Calculated properties

r2SCAN+rVV10 run on tetragonal Ca2Ba2SbAsO in I4mm, no. 107 finished: average on-site force constant of Ba = 66 N/m, average on-site force constant of Ca = 90 N/m, average on-site force constant of Sb = 83 N/m, average on-site force constant of As = 64 N/m, average on-site force constant of O = 85 N/m
r2SCAN run on tetragonal NaAlO2 (sodium metaaluminate) in P4_12_12, no. 92 finished: average on-site force constant of Na = 64 N/m, average on-site force constant of Al = 468 N/m, average on-site force constant of O = 271 N/m